Formula; Space group; Case; Method; Remark; Result
lead zinc sulfide PbZnS₂; P3m1; neutral missing Pb atom (4-fold site), supercell size: 32 atoms; r²SCAN+D3(BJ); -; "computed widest gap near the Fermi level 0.948 eV; computed gap between filled and empty levels 0.000 eV"
BiAuOS; Cmme; substitutional N impurity at the O site, 12.5% N substitution; r2SCAN; -; "lattice constant a 5.709 Å; lattice constant b 5.623 Å; lattice constant c 9.280 Å; mean distance from the doped site to its 4 nearest neighbours 2.279 Å; change in volume per atom 0.979 %"
In₂SSe₂; -; substitutional Te impurity at the Se site (site 1 of 2) in a sheet, substitution level 1/8; LDA; -; ionization potential 6.0 eV
Sr₂Ca₂Pt₂Pd intermetallic; R3m; -; r2SCAN; -; "density of states within about 0.4 eV of the Fermi level 0.305 states/eV per atom; shear modulus (Hill average) 21.29 GPa; Young's modulus (Hill average) 55.92 GPa; energy of mixing from Ca4Pt2Pd and Sr4Pt2Pd in the R-3m structure 23.84 meV/atom; Poisson's ratio (Hill average) 0.313; longitudinal speed of sound in a polycrystal 3.388 km/s"
MgLaZnIn₂ intermetallic; I4̄m2; -; PBEsol; -; computed band gap 0.0 eV
lanthanum ruthenium silicide LaRuSi₂; P2₁/m; (010) slab, 6.1 Å thin film; rev-vdW-DF2; -; density of states within about 0.2 eV of the Fermi level 0.586 states/eV per atom
zinc cadmium selenide ZnCdSe₄; P2₁/c; -; WC; doubtful: it includes the strain energy of another functional's geometry; energy of mixing from CdSe2 and ZnSe2 in the Pa-3 structure 3.233 meV/atom
ZrNbMn₄ intermetallic; P3̄m1; (101̄0) slab, 8.3 Å thin film; PBEsol+DMFT; -; "largest lasting moment of a d shell in the paramagnet 3.693 μB; largest instantaneous moment of a d shell 3.812 μB"
Hf₃SiN; Cmcm; -; PBEsol; -; computed band gap 0.0 eV
La₂Cu₂Ga intermetallic; P4/mbm; (101) slab, 7.0 Å thin film; optB86b-vdW; doubtful: it includes the strain energy of another functional's geometry; surface energy 1.2 J/m²
PdAu₃ intermetallic; P6₃/mmc; -; PBEsol; -; volume 16 Å³ per atom
Al₅P₂Sb₃(100) slab; I4̄m2; 4.2 Å thin film; HSE06; doubtful: it includes the strain energy of another functional's geometry; surface energy 0.6 J/m²
gadolinium oxide Gd₂O₃; -; film with its surfaces parallel to the (112̄0) planes, thickness ≈ 7 Å; HSE06; -; largest spin moment on one atom 6.848 μB
Y₃NiSn₅ intermetallic; P6̄2m; (101̄0) slab, 13.3 Å thin film; r2SCAN; -; work function 3.3 eV
silver copper fluoride Ag₃CuF₈; R3̄m; substitutional Cd impurity at the Cu site, substitution level 1/4; PBEsol; doubtful; substitution energy -1.3 eV
MnPt₅Ni₆ intermetallic; Cmmm; (010) slab, 16.8 Å thin film; PET-OMat-S (machine-learned potential); -; surface energy 2.0 J/m²
vanadium telluride V₅Te₄; I4/m; -; r2SCAN; doubtful; volume 23 Å³ per atom
PbGeTe6; P4/mmm; -; PET-MAD-S 1.6 (machine-learned potential); -; energy of mixing from PbTe3 and GeTe3 in the P4/mmm structure 16.55 meV/atom
FeCoNiAu₃ intermetallic; Pm; -; r2SCAN; -; net magnetic moment 1.0 μB per atom
Y₃PtGa₃Sn₂ intermetallic; P6̄2m; (101̄0) slab, 12.5 Å thin film; optB88-vdW; doubtful: it includes the strain energy of another functional's geometry; surface energy 0.8 J/m²
Ta₅VMo₄ intermetallic; P4/mmm; -; r2SCAN; -; "lattice constant a 3.209 Å; lattice constant c 15.98 Å; density 13.51 g/cm³; mean distance to the nearest neighbour 2.770 Å; shortest distance between two atoms 2.761 Å"
scandium copper zinc silicide Sc₃CuZn₃Si₂; P6̄2m; (101̄0) slab, 5.5 Å thin film; r2SCAN; -; density of states within about 0.2 eV of the Fermi level 0.564 states/eV per atom
TiNb intermetallic; Pm3̄m; (110) slab, 13.7 Å thin film; HSE06; -; computed band gap 0.0 eV
MgMn2P2O8F2; P-1; -; HSE06; -; "computed widest gap near the Fermi level 3.248 eV; computed gap between filled and empty levels 3.248 eV; largest spin moment on one atom 3.515 μB"
Ti2PtNi2; P4/mbm; -; PBEsol; without LO-TO splitting; highest zone-center phonon frequency 324 cm⁻¹
HfCo6Ge4Si2; P312; Zn substituting for Ge (site 1 of 3), 1 in 12; PBEsol; -; substitution energy 0.7 eV
TiTaMoIr intermetallic; F4̄3m; (110) slab, 6.6 Å thin film; r2SCAN; -; work function 4.6 eV
Pb₄S₂SeTe; C2; -; LDA; -; "computed widest gap near the Fermi level 0.332 eV; computed gap between filled and empty levels 0.332 eV"
MgScHf intermetallic; P4/nmm; (100) slab, 7.9 Å thin film; BEEF-vdW; doubtful: it includes the strain energy of another functional's geometry; surface energy 1.4 J/m²
tantalum niobium titanium carbide Ta₃NbTi₂C₆; P3m1; neutral missing C atom (site 2 of 6), supercell size: 48 atoms; r2SCAN; -; density of states within about 0.4 eV of the Fermi level 0.306 states/eV per atom
RuPt4Cu2Al; P4/mmm; neutral Al-on-Cu antisite (next to 4 Al and 8 Pt), 32-atom cell; r²SCAN+D3(BJ); -; density of states within about 0.4 eV of the Fermi level 0.833 states/eV per atom
lanthanum zirconium germanide LaZrGe; I4/mmm; substitutional Bi impurity at the Ge site, substitution level 1/10; r2SCAN; -; "lattice constant a 4.303 Å; lattice constant c 16.81 Å; mean distance from the doped site to its 9 nearest neighbours 3.232 Å; change in volume per atom 1.788 %"